Calculated properties

The band of the Si-N stretch of NH2 bonded to Si (mixed with the motion of the slab's own bonds; one mode per cell) at the reacting site before the step N-H* + SiMe3(NMe2) → N-SiMe3* + HNMe2 on α-cristobalite SiO2(101) with 4.9 NH2 per nm² (1.6 nm² cell) was studied in DFT-PBEsol (remark: one of several forms of this termination), where its mean length of the bonds involved in the stretch equals 1.718 Å.
Within HISS, Si DB with Si_2O backbonding near the Al2O3/Si(001) interface (0.6 Å into the Si from interface 2, the lower (001) face of Si against Al2O3) (remark: one site in one model; the same calculation in HSE06 failed its lab check) is found to have an ε(+1/0) − E_VBM, Si of 0.41 eV and an ε(0/-1) − E_VBM, Si of 0.78 eV.
Within ωB97M-V//ωB97X-D3(BJ), the ligand-exchange pathway from WF6 + Al(C2H5)3 to W(C2H5)F5 + Al(C2H5)2F in the gas phase is found to have an Eckart κ(T) for the highest transition state at T = 100 °C of 1, an Eckart κ(T) for the highest transition state at T = 200 °C of 1, an Eckart κ(T) for the highest transition state at T = 300 °C of 1 and an Eckart κ(T) for the highest transition state at T = 400 °C of 1.
Within ωB97M-V//r²SCAN+rVV10, the reaction [C2H3O2]* + Ru(tmm)(CO)3 → [C2H3O2]Ru(tmm)(CO)2* + CO (Ru(tmm)(CO)3 = tricarbonyl(trimethylenemethane)ruthenium) at a full inhibitor layer of acetic acid (bound by AcOH + OH* → C2H3O2* + H2O; 5.4 per nm²) on amorphous Al2O3 with 7.2 OH/nm² (1.11 nm² cell) (remark: not checked against measurements; one patch of a glass that a learned potential made; the reference layer relaxed to a lower form; the slab has a lower form) is found to have an energy of the adsorbed products relative to the separated reactants of 0.36 eV and a ΔE_rxn (separated reactants → separated products) of 0.50 eV.
Within r²SCAN+rVV10, Pd_2 cluster adsorbed on Mo(110) (lowest form found, unreacted with the surface) (remark: this method missed its lab check) is found to have a binding energy per atom relative to isolated adatoms (positive = bound) of 0.06 eV, an energy to remove one atom from the cluster as an isolated adatom of 0.12 eV and an energy released per atom on forming the adsorbed cluster from free gas-phase atoms (positive if exothermic) of 4.87 eV.
Within G0W0 from r²SCAN + r²SCAN+rVV10 relaxation energies, the Ni interstitial (Ni_i) in 2H-MoSe2 (remark: a lower state may be missing; less sure for a partly filled d or f shell; not converged with the cell's size; not checked against measurements) is found to have an ε(+1/0) − Ev of 0.10 eV.
Within HSE06-D3(BJ) on r²SCAN+rVV10 geometries, a bilayer of α-In2Se3 (fourfold side up) on α-In2Se3 (fourfold side down) midway between AbBcA BcAaB and AbBcA CaBbC stacking (sites lettered from the bottom, anions in capitals) (remark: not checked against measurements; sensitive to the layer spacing, which this method didn't relax) is found to have an energy relative to AbBcA BcAaB stacking of 41.25 meV per unit cell.
Within r²SCAN-D4/SMD//B3LYP-D4, the aqueous cleavage of the Ge-H bond of GeH(GeH3)2-H (a cluster model of germanium) by HF2⁻ (2 further explicit waters, etchant at 1 mol/L, direct path with no adduct) (remark: this method missed its lab check; the change with temperature is unreliable; ωB97M-V's barriers for Ge and SiGe are far above those from measured etch rates) is found to have a log10(k_Eyring/s⁻¹) per bond at 80 °C with 1 mol/L etchant of -6.4.
Within DFT-r2SCAN, β-Ga2O3 (C2/m) with H on 1.67% of the O sites (9.5×10²⁰ cm⁻³) (periodic array of neutral dopants, site beside 3 Ga (1 of them tetrahedral), at the undoped r2SCAN lattice, site symmetry m, no spin-orbit coupling) (remark: not checked against measurements; another form is close in energy, and other methods may prefer it) is found to have a number of free electrons per dopant atom of 1.
the gas-phase dissociative ionization e⁻ + TiS → Ti + S⁺ + 2 e⁻ was studied in r²SCAN-D4//ωB97X-D3(BJ) (remark: not checked against measurements; a ground state's spin is unsure), where its minimum energy thermochemically required for the reaction at 0 K equals 15.91 eV.
Within DFT-PBEsol, BeO with the sodium chloride structure (stress-free, space group Fm-3m, pseudocubic axes a ≤ b ≤ c, single domain at 0 K and fixed strain) (remark: this method missed its lab check; the rock-salt cell is probably only metastable; the soft mode is very sensitive to the pseudopotentials) is found to have a zero-frequency relative permittivity along a of 214, a static dielectric constant along b of 214 and a static relative permittivity along the c axis of 214.
Within scalar-relativistic LDA, a neutral Ca atom interacting with a neutral Au atom in vacuum (lowest electronic state found, classical scattering by the repulsive part of the potential, by centre-of-mass energy) (remark: not checked against measurements) is found to have a diffusion cross-section Q⁽¹⁾ at E = 100 eV of 4.34 Å², a diffusion cross-section Q⁽¹⁾ at E = 300 eV of 2.75 Å², a diffusion cross-section Q⁽¹⁾ at E = 1000 eV of 1.54 Å² and a diffusion cross-section Q⁽¹⁾ at E = 3000 eV of 0.810 Å².
A Ga atom (bonded to 4 O; 2.87 Å from the defect) at interstitial H (charge +1; as a hydroxyl; nearest metals Ga at 2.6 Å, In at 2.8 Å, Ga at 2.9 Å, Zn at 3.0 Å and Zn at 3.4 Å) in low-density amorphous InGaZnO4 (4.75 g/cm³) was studied in LAK on r²SCAN geometries (remark: such values missed their lab check; a learned potential made the glass), where its ⁷¹Ga quadrupole coupling constant (C_Q) equals 20.1 MHz.
One HF molecule in organosilicate glass (SiCOH) with two methyl groups to three Si (modelled as Si27C18O45H54) (at one cell's lowest site, centred 2.37 Å from the nearest atom of the undisturbed glass, closest contact H to O 1.61 Å) was studied in PBE0-D3(BJ) on r²SCAN+rVV10 geometries (remark: not checked against measurements; the glass is a bond-switching model), where its energy of solution from the gas phase (negative if energetically favourable) equals -0.49 eV.
Within RPBE, a S adatom on Pt(111) (remark: not checked against measurements) is found to have an Eb of the adatom relative to the free atom (negative = bound) of -4.672 eV.
Within r²SCAN+rVV10, the reaction Si(nBu)(OH)3 → Si(nBu)(OH)2* + OH* (Si(nBu)(OH)3 = butyltrihydroxysilane) on TiN (100), bare (1.16 nm² cell) (remark: not checked against measurements) is found to have an energy of the adsorbed products relative to the separated reactants of -1.64 eV.
Within ωB97M-V/SMD//B3LYP-D4, the intermediate in the aqueous oxidation of the Si-C bond of Si(OH)3-CH3 (a cluster model of a low-k organosilicate) by H2O2 (3 further explicit waters, etchant at 1 mol/L, multistep oxidation; at this point: adduct) is found to have a Wiberg index of the scissile Si–C bond to the leaving group of 0.76, an intrinsic atomic orbital (IAO) charge on the Si center of 1.77 e and a net atomic charge of the leaving C from IAO population analysis of -0.92 e.
The reaction SiH3Cl(g) → SiH3* + Cl* (dissociative adsorption) at the two atoms of one dimer (bare Si and bare Si) on otherwise Cl-covered Si(001)-2×1 (2.36 nm² cell) was studied in transition-state theory on rev-vdW-DF2//r²SCAN+rVV10 (remark: r2SCAN+rVV10 missed its lab check on barriers), where its lg(k/s⁻¹) for passage over the barrier from the adsorbed state at 1000 °C equals 11.3.
Within optB88-vdW//r²SCAN+rVV10, NH3 adsorbed on a full inhibitor layer of aniline (bound by aniline → C6H6N* + ½ H2; 1.9 per nm²) on Ru(0001) (clean surface) (1.57 nm² cell) (remark: r2SCAN+rVV10 missed its lab check on layers' densities and losses) is found to have an energy of molecular adsorption, with negative values meaning bound of -0.85 eV.
Within HSE06 on r²SCAN geometries, a Ga atom (bonded to 5 O; 3.75 Å from the defect) at an O vacancy holding one H (charge -1; as H on metal; the missing O was bonded to 2 In and 1 Ga; nearest metals In at 1.4 Å, In at 1.9 Å, Ga at 2.2 Å, In at 3.4 Å and In at 3.4 Å) in amorphous In-Ga mixed oxide with a molar In-to-Ga ratio of 2:1 (remark: such values missed their lab check; a learned potential made the glass; metals trap two of the electrons, and in HSE06 such forms are almost never as stable as charge +1) is found to have a ⁷¹Ga quadrupole coupling constant (C_Q) of 27.9 MHz.
Within transition-state theory on optB88-vdW//r²SCAN+rVV10, the reaction Ru(acac)2(CO)2 → Ru(acac)(CO)2* + acac* (Ru(acac)2(CO)2 = bis(acetylacetonato)dicarbonylruthenium) on W(110) (clean surface) (1.48 nm² cell, gas at 10 Pa) (remark: r2SCAN+rVV10 missed its lab check on sticking probabilities; crowded by its periodic images; the adsorbed molecule has a nearly broken bond; the product can fall back, so it assumes a further step that takes 1 s; the saddle covers only part of the step) is found to have a log10 of the net rate per site in s⁻¹ at 150 °C, ignoring competing reactions of 0.6, a log10 of the net rate per site in s⁻¹ at 250 °C, ignoring competing reactions of 0.3, a log10 of the net rate per site in s⁻¹ at 350 °C, ignoring competing reactions of 0.1 and a log10 of the net rate per site in s⁻¹ at 450 °C, ignoring competing reactions of 0.0.
Within DFT-r2SCAN, vacancy-assisted diffusion of substitutional C on O sites in cubic Sc2O3 (Ia-3) (path: the lowest for long-range travel, charge 0) (remark: a rival form or path lies close; not checked against measurements) is found to have an Em(ΔV/V0 = -1.5%, hydrostatic strain) of 2.637 eV, an Em(ΔV/V0 = +1.5%, hydrostatic strain) of 2.236 eV, a migration energy at -2% biaxial strain in the (001) plane for the most favorable orientation of 2.866 eV, a migration energy at +2% biaxial strain in the (001) plane for the most favorable orientation of 2.082 eV, a migration energy at -1% strain under uniaxial stress along [110], most favorable orientation of 2.573 eV and a migration energy at +1% strain under uniaxial stress along [110], most favorable orientation of 2.324 eV.
A Si atom (bonded to 2 H and 2 I) of intact adsorbed SiH2I2 on bare C54-phase TiSi2(001) (coverage 0.64 per nm²) was studied in r²SCAN ΔSCF on r²SCAN+rVV10 geometries (remark: not checked against measurements; the thin slab distorts; the surface is metastable, as it has a lower form; at best metastable, as a reacted form is lower), where its Si 2p3/2 XPS chemical shift vs. Si bonded to 2 H and 2 I in SiH2I2 vapor with the adsorbate-free surface's work function added equals -3.14 eV, its Si 2p3/2 initial-state CLS (vs. Si bonded to 2 H and 2 I in gas-phase SiH2I2, adsorbate-free surface work function added) equals 0.27 eV and its final-state (screening) part of the Si 2p3/2 shift (relative to Si bonded to 2 H and 2 I in gaseous SiH2I2, after adding the adsorbate-free surface's work function) equals -3.41 eV.
an isolated pair of neutral Pd and Re atoms (lowest electronic state found, head-on collision, by centre-of-mass energy) was studied in scalar-relativistic ωB97M-V (remark: not checked against measurements; lacks spin-orbit coupling, which matters here), where its distance of closest approach at 1 eV equals 1.971 Å, its distance of closest approach at 3 eV equals 1.861 Å, its distance of closest approach at 10 eV equals 1.663 Å, its distance of closest approach at 30 eV equals 1.432 Å and its distance of closest approach at 100 eV equals 1.183 Å.